Simulation summary

transition-state theory on r2SCAN-D4//PBE0-D3(BJ) run on gas-phase reaction AsCl3 + HF → AsFCl2 + HCl (remark: not checked against measurements; the barrier from the reactants' complex may be much higher) finished: log10 of the reaction frequency per molecule (s⁻¹) in 100 Pa of co-reactant at 200 °C = -6.1, log10 of the reaction frequency per molecule (s⁻¹) in 100 Pa of co-reactant at 300 °C = -4.5, log10 of the reaction frequency per molecule (s⁻¹) in 100 Pa of co-reactant at 400 °C = -3.3
ωB97M-V//ωB97X-D3(BJ) run on the gas-phase dissociation Co(SiH3)(CO)3⁺ → Co(CO)3⁺ + SiH3 (remark: not checked against measurements; far from the other functionals; the double hybrid and the other functionals disagree) finished: dissociation energy at 0 K = 1.72 eV
r2SCAN+rVV10 run on Ru(0001)-(1×1)-H with H in all fcc hollows, surface Ru atom (bonded to 2 H and 9 Ru, and to S of the adsorbate; 0.1 Å above the adsorbate-free surface's top heavy atom; one of 3 alike) beside reacted COS (turned into CHOS (with H from the slab, on Ru)), adsorbed at a surface density of 0.99 × 10¹⁴ per cm² (remark: other products may be lower) finished: min. Ru-H bond distance = 1.85 Å, d_max(Ru–H) = 1.86 Å, smallest bond length d(Ru–Ru) = 2.64 Å, longest Ru–Ru bond length = 2.75 Å, Ru–S(ads) bond length = 2.39 Å
rev-vdW-DF2//r2SCAN+rVV10 run on (111) surface of CaF2, reaction Ca* + F* + HCl(g) → CaCl* + HF(g) at a top Ca atom (originally bonded to 7 F), surface area of 1.52 nm² per cell (remark: not checked against measurements) finished: reaction energy of the ligand's uptake = -0.11 eV